We ran HSE06 on AlScBa3O6 in I4mm and found that its ΔE vs. Cmcm order is 44.84 meV atom⁻¹. When Ga2SrBa in C2 is calculated with AM05 (remark: doubtful: it includes the strain energy of another functional's geometry), the ΔE vs. Cmcm order is 2.231 meV atom⁻¹.